{"compound": "amorphous InGaZnO4 quenched at 270 K/ps", "system": "O atom (bonded to 2 In and 1 Ga; 3.05 Å from the defect) at interstitial H (charge +1; as a hydroxyl; nearest metals In at 2.6 Å, In at 2.7 Å, In at 2.8 Å, Ga at 2.8 Å and Zn at 2.9 Å)", "method": "HSE06 on r²SCAN geometries", "remark": "such values missed their lab check; a learned potential made the glass; includes a lasting rearrangement of the glass", "quadrupole coupling C_Q of ¹⁷O [MHz]": 5.52}